According to r²SCAN, an O vacancy holding one H in amorphous InGaZnO4 (cooled at 3 K/ps) (charge 0, with H bonded to In at 1.77 Å, Ga at 1.94 Å, and 2.30 Å from the nearest O) (remark: a learned potential made the glass) has a net charge on H by Bader partitioning of -0.44 e.

At the r²SCAN level, C at an interstitial site in alpha-quartz SiO2 in P3221, trigonal (remark: the spin is unsure; a lower state may be missing) shows a N_unpaired (q = +4) of 0.0, a N_unpaired (q = +2) of 0.0, a N_unpaired (q = 0) of 0.0, a N_unpaired (q = -1) of 1, a N_unpaired (q = -2) of 0.0 and a local magnetic moment on the C atom in charge state -1, within its PAW sphere of 0.31 Bohr magnetons.